Task: estimate the DFT-r2SCAN result for a rubidium atom occupying a barium lattice site in rhombohedral Ba2BiO6Ta (1 in 6).
Answer: lattice parameter a 6.057 angstrom, lattice parameter c 14.77 angstrom, mean distance between the dopant and its 3 nearest neighbours 2.914 angstrom and ΔV/V (per-atom volumes) -1.079 %

Q: What does DFT-HSE06 give for a (100) slab of GeHfTe (P4/nmm, #129) (3.8 Å film)?
A: The D(E) averaged from about 0.2 eV below to about 0.2 eV above EF is 0.431 states/eV per atom.

Task: estimate the PET-OMat-S (machine-learned potential) result for CHfN2Nb2 (I4mm, #107).
Answer: stiffness matrix element C44 100.6 GPa, Voigt-Reuss-Hill Poisson ratio ν_VRH 0.270, longitudinal wave speed cL in a polycrystal 6.887 km s⁻¹, shear sound speed (polycrystalline) 3.867 km s⁻¹ and elastic-constant Debye temperature TD 567.8 K

Q: What does DFT-PBEsol give for a bromine atom occupying a tellurium lattice site (site 3 of 4) in a sheet of ordered HfSe1.2Te0.8 (1 in 8)?
A: The lattice parameter a is 3.761 angstrom, the cell parameter along the b axis is 16.40 angstrom, the vertical distance between the top and bottom atoms is 3.961 angstrom, the mean distance between the dopant and its 3 nearest neighbours is 2.788 angstrom and the relative variation of the area per atom is -0.281 %.

Task: estimate the optB86b-vdW result for a tin atom occupying a germanium lattice site (4-fold site) in Ge3La2Rh4Zn (C222, #21) (1 in 9) (remark: doubtful: it includes the strain energy of another functional's geometry).
Answer: ΔE_sub 0.19 eV

Q: What does DFT-HSE06 give for a phosphorus atom occupying a germanium lattice site (site 4 of 12) in ordered Sn0.25Ge0.75 (Cm, #8) (1 in 36)?
A: The D(E) averaged from about 0.4 eV below to about 0.4 eV above EF is 0.089 states/eV per atom.

Task: estimate the HISS result for ordered In0.5Ga0.25Al0.25Te (I-42m, #121).
Answer: computed lowest direct bandgap 0.371 eV and hole effective mass (harmonic mean over directions) 0.292 m_0

Q: What does DFT-PBEsol give for RhTiZn (P-3m1, #164)?
A: The incompressibility is 175 GPa.

Q: What does HSEsol give for a (10-10) slab of F6MgZn2 (P-31m, #162) (13.3 Å film)?
A: The electron affinity χ is 2.72 eV.

Q: What does DFT-r2SCAN give for neutral zinc on the platinum site in Cu5Pt2Zn (Pbam, #55) (32-atom cell, from the pure elements)?
A: The formation energy is 0.76 eV.

Q: What does HSEsol give for a neutral bromine vacancy in BrCl3CuFe (P1, #1) (24-atom cell)?
A: The computed HOMO-LUMO gap is 1.043 eV, the net spin magnetization integrated over the cell is 1 μ_B and the largest on-site spin moment is 3.950 μ_B.

Q: What does BEEF-vdW give for an iridium atom occupying a zirconium lattice site in 1T-Te2Zr (1 in 9)?
A: The D(E) averaged from about 0.4 eV below to about 0.4 eV above EF is 0.295 states/eV per atom.